Sn2HfSiO8 (Imm2) by PBE0 → theoretical E$_{gap}$ 4.6 eV
cubic BaNbO$_{3}$, at 10 gigapascals by r²SCAN → theoretical E$_{gap}$ 0.0 eV
As1 Cs4 Hg2 P1 (P$\bar{6}$m2) by TM → theoretical E$_{gap}$ 0.0 eV
BiInO3 (Pna21), +0.5% biaxial strain in the (010) plane by HSE → theoretical E$_{gap}$ 4.2 eV